Calculations on a Ga atom (bonded to 4 O; 3.31 Å from the defect) at interstitial H (charge -1; as H on metal; nearest metals Ga at 1.8 Å, In at 2.1 Å, In at 2.3 Å, In at 3.0 Å and Ga at 3.3 Å) in non-crystalline In-Ga oxide of metal composition In:Ga = 1:1 with HSE06 on r2SCAN geometries (remark: such values missed their lab check; a learned potential made the glass; usually not the lowest form at this charge) yield a C_Q(⁷¹Ga) of 18.6 MHz.
Calculations on a Ga atom (neighbours O at 1.83, 1.83 and 1.94 Å; H at 1.58 Å; nearest metal Ga at 3.05 Å; 1.58 Å from the defect) at an O vacancy holding one H (charge +1; as H on metal; the missing O was bonded to 3 Ga; nearest metals Ga at 1.9 Å, Ga at 2.2 Å, Ga at 2.6 Å, Ga at 2.7 Å and Ga at 2.9 Å) in Ga2O3 in the amorphous state with r2SCAN (remark: such values missed their lab check; a learned potential made the glass; the sign means little, as η is near 1) yield a C_Q(⁷¹Ga) of -26.6 MHz and a quadrupolar asymmetry parameter η_Q of 0.91.
Calculations on a Ga atom (neighbours O at 1.83, 1.89 and 1.91 Å; H at 1.55 Å; nearest metal Zn at 3.12 Å; 1.55 Å from the defect) at an O vacancy with one H 2.5 Å away (charge +1; as H on metal; the missing O was bonded to 3 Ga; the metals nearest to the vacant site are Ga at 1.8 Å, Ga at 2.2 Å, Ga at 2.3 Å, Zn at 2.8 Å and Ga at 3.1 Å) in In-Ga-Zn oxide (amorphous, 1:4:1 metal atomic ratio) with LAK on r2SCAN geometries (remark: such values missed their lab check; a learned potential made the glass) yield a C_Q(⁷¹Ga) of -26.9 MHz and a quadrupolar asymmetry parameter η_Q of 0.67.
Calculations on a Ga atom (bonded to 4 O; to 5 O without the defect; 2.44 Å from the defect) at an O vacancy (charge +2; the missing O was bonded to 1 In and 2 Ga; nearest metals Ga at 2.2 Å, Ga at 2.4 Å, Ga at 2.8 Å, Ga at 2.8 Å and In at 2.9 Å) in non-crystalline In-Ga oxide of metal composition In:Ga = 1:5 with LAK on r2SCAN geometries (remark: such values missed their lab check; a learned potential made the glass) yield a C_Q(⁷¹Ga) of -15.8 MHz.
Calculations on a Ga atom (bonded to 4 O; 3.30 Å from the defect) at interstitial H (charge +1; as a hydroxyl; nearest metals Zn at 2.5 Å, Zn at 2.6 Å, In at 2.8 Å, In at 2.8 Å and In at 3.2 Å) in In-Ga-Zn oxide (amorphous, 2:1:2 metal atomic ratio) with LAK on r2SCAN geometries (remark: such values missed their lab check; a learned potential made the glass; includes a lasting rearrangement of the glass) yield a C_Q(⁷¹Ga) of 17.8 MHz.
Calculations on a Ga atom (bonded to 4 O at 1.83 to 1.84 Å) in non-crystalline Ga-Zn oxide of metal composition Ga:Zn = 5:1 (defect-free, quenched sample 6) with r2SCAN (remark: such values missed their lab check; a learned potential made the glass) yield a C_Q(⁷¹Ga) of 11.9 MHz and a quadrupolar asymmetry parameter η_Q of 0.65.
With HSE06 on r2SCAN geometries, we obtain for a Ga atom (bonded to 5 O at 1.89 to 2.10 Å) in amorphous In-Ga oxide (In:Ga = 2:1) (defect-free, quenched sample 3) (remark: such values missed their lab check; a learned potential made the glass) a C_Q(⁷¹Ga) of 25.2 MHz.
With LAK on r2SCAN geometries, we obtain for a Ga atom (bonded to 5 O; 3.64 Å from the defect) at an O vacancy (charge 0; the missing O was bonded to 1 In, 2 Ga and 1 Zn; nearest metals In at 1.6 Å, Ga at 1.7 Å, Ga at 2.3 Å, Zn at 2.8 Å and Ga at 3.4 Å) in In-Ga-Zn oxide (amorphous, 2:3:1 metal atomic ratio) (remark: such values missed their lab check; a learned potential made the glass) a C_Q(⁷¹Ga) of 9.5 MHz.
Calculations on a Ga atom (bonded to 4 O at 1.87 to 1.93 Å) in In-Ga-Zn oxide (amorphous, 3:2:1 metal atomic ratio) (defect-free, quenched sample 4) with HSE06 on r2SCAN geometries (remark: such values missed their lab check; a learned potential made the glass) yield a C_Q(⁷¹Ga) of 12.5 MHz.
With HSE06 on r2SCAN geometries, we obtain for a Ga atom (bonded to 4 O; 3.39 Å from the defect) at an O vacancy holding one H (charge -1; as H on metal; the missing O was bonded to 1 Ga and 3 Zn; nearest metals Zn at 1.9 Å, Zn at 2.0 Å, Ga at 2.1 Å, Zn at 2.7 Å and Ga at 2.8 Å) in In-Ga-Zn oxide (amorphous, 1:3:6 metal atomic ratio) (remark: such values missed their lab check; a learned potential made the glass; metals trap two of the electrons, and in HSE06 such forms are almost never as stable as charge +1) a C_Q(⁷¹Ga) of 5.9 MHz.
With LAK on r2SCAN geometries, we obtain for a Ga atom (bonded to 4 O; 2.30 Å from the defect) at an O vacancy holding two H (charge 0; as two H on metals; the missing O was bonded to 2 In and 1 Ga; nearest metals Ga at 1.9 Å, Ga at 2.7 Å, In at 2.9 Å, Ga at 3.2 Å and In at 3.3 Å) in non-crystalline In-Ga oxide of metal composition In:Ga = 1:2 (remark: such values missed their lab check; a learned potential made the glass) a C_Q(⁷¹Ga) of 21.0 MHz.
Calculations on a Ga atom (bonded to 5 O; 3.30 Å from the defect) at interstitial H (charge +1; as a hydroxyl; nearest metals Ga at 2.4 Å, Zn at 2.5 Å, In at 2.9 Å, Zn at 3.0 Å and Ga at 3.3 Å) in melt-quenched amorphous InGaZnO4 (quench rate 3 K/ps) with LAK on r2SCAN geometries (remark: such values missed their lab check; a learned potential made the glass) yield a C_Q(⁷¹Ga) of 17.6 MHz.
With HSE06 on r2SCAN geometries, we obtain for a Ga atom (bonded to 4 O; 3.98 Å from the defect) at an O vacancy holding one H (charge -1; as H on metal; the missing O was bonded to 3 Ga; nearest metals Ga at 1.7 Å, Ga at 1.8 Å, Ga at 2.2 Å, Zn at 2.9 Å and Ga at 3.1 Å) in non-crystalline Ga-Zn oxide of metal composition Ga:Zn = 2:1 (remark: such values missed their lab check; a learned potential made the glass; metals trap two of the electrons) a C_Q(⁷¹Ga) of 15.9 MHz.
Calculations on a Ga atom (bonded to 4 O at 1.81 to 1.92 Å) (the 5th highest in coupling of 6 such) in non-crystalline Ga-Zn oxide of metal composition Ga:Zn = 1:1 (defect-free, quenched sample 3) with r2SCAN (remark: such values missed their lab check; a learned potential made the glass) yield a C_Q(⁷¹Ga) of -16.4 MHz and a quadrupolar asymmetry parameter η_Q of 0.64.
Calculations on a Ga atom (bonded to 4 O; 3.60 Å from the defect) at interstitial H (charge -1; as H on metal; nearest metals Zn at 1.6 Å, Ga at 1.8 Å, Zn at 2.9 Å, Ga at 3.0 Å and Ga at 3.3 Å) in In-Ga-Zn oxide (amorphous, 1:1:2 metal atomic ratio) with HSE06 on r2SCAN geometries (remark: such values missed their lab check; a learned potential made the glass; usually not the lowest form at this charge; includes a lasting rearrangement of the glass) yield a C_Q(⁷¹Ga) of -11.9 MHz.
With LAK on r2SCAN geometries, we obtain for a Ga atom (bonded to 4 O; 3.98 Å from the defect) at an O vacancy (charge 0; the missing O was bonded to 2 In, 1 Ga and 1 Zn; nearest metals Zn at 1.7 Å, Ga at 1.7 Å, In at 2.4 Å, In at 2.4 Å and Ga at 3.3 Å) in amorphous In-Ga-Zn oxide (In:Ga:Zn = 4:1:1) (remark: such values missed their lab check; a learned potential made the glass) a C_Q(⁷¹Ga) of 9.5 MHz.
With HSE06 on r2SCAN geometries, we obtain for a Ga atom (bonded to 4 O; 3.17 Å from the defect) at interstitial H (charge -1; as H on metal; nearest metals In at 2.0 Å, In at 2.0 Å, Zn at 2.6 Å, Zn at 3.0 Å and Ga at 3.2 Å) in amorphous In-Ga-Zn oxide (In:Ga:Zn = 5:1:3) (remark: such values missed their lab check; a learned potential made the glass; usually not the lowest form at this charge) a C_Q(⁷¹Ga) of 23.6 MHz.
Calculations on a Ga atom (neighbours O at 1.84, 1.85 and 1.87 Å; H at 1.64 Å; nearest metal Zn at 2.98 Å; 1.64 Å from the defect) at an O vacancy holding one H (charge +1; as H on metal; the missing O was bonded to 1 In, 1 Ga and 2 Zn; nearest metals Ga at 1.8 Å, Zn at 2.0 Å, In at 2.5 Å, Zn at 2.6 Å and Ga at 3.2 Å) in In-Ga-Zn oxide (amorphous, 1:1:4 metal atomic ratio) with LAK on r2SCAN geometries (remark: such values missed their lab check; a learned potential made the glass; the sign means little, as η is near 1) yield a C_Q(⁷¹Ga) of -5.9 MHz and a quadrupolar asymmetry parameter η_Q of 0.93.
With LAK on r2SCAN geometries, we obtain for a Ga atom (bonded to 4 O; 3.51 Å from the defect) at interstitial H (charge -1; as H on metal; nearest metals In at 1.8 Å, In at 1.9 Å, In at 3.1 Å, In at 3.3 Å and Ga at 3.4 Å) in In-Ga-Zn oxide (amorphous, 3:1:1 metal atomic ratio) (remark: such values missed their lab check; a learned potential made the glass; usually not the lowest form at this charge) a C_Q(⁷¹Ga) of 13.6 MHz.
With LAK on r2SCAN geometries, we obtain for a Ga atom (bonded to 5 O; 3.98 Å from the defect) at an O vacancy holding one H (charge +1; as H on metal; the missing O was bonded to 3 In and 1 Ga; nearest metals In at 2.1 Å, In at 2.1 Å, Ga at 2.4 Å, In at 2.6 Å and In at 3.6 Å) in amorphous In-Ga oxide (In:Ga = 3:1) (remark: such values missed their lab check; a learned potential made the glass; the sign means little, as η is near 1) a C_Q(⁷¹Ga) of 13.8 MHz.
With HSE06 on r2SCAN geometries, we obtain for a Ga atom (bonded to 5 O at 1.84 to 2.11 Å) in amorphous Ga-Zn oxide (Ga:Zn = 1:5) (defect-free, quenched sample 3) (remark: such values missed their lab check; a learned potential made the glass) a C_Q(⁷¹Ga) of 8.4 MHz.
With HSE06 on r2SCAN geometries, we obtain for a Ga atom (bonded to 4 O at 1.82 to 1.85 Å) in non-crystalline Ga-Zn oxide of metal composition Ga:Zn = 1:2 (defect-free, quenched sample 6) (remark: such values missed their lab check; a learned potential made the glass; the sign means little, as η is near 1) a C_Q(⁷¹Ga) of 11.2 MHz.
With r2SCAN, we obtain for a Ga atom (bonded to 4 O; 3.46 Å from the defect) at an O vacancy holding one H (charge +1; as H on metal; the missing O was bonded to 1 In and 2 Ga; nearest metals Ga at 1.9 Å, In at 2.1 Å, Ga at 2.4 Å, Zn at 2.8 Å and In at 3.6 Å) in In-Ga-Zn oxide (amorphous, 1:2:1 metal atomic ratio) (remark: such values missed their lab check; a learned potential made the glass) a C_Q(⁷¹Ga) of 21.0 MHz and a quadrupolar asymmetry parameter η_Q of 0.58.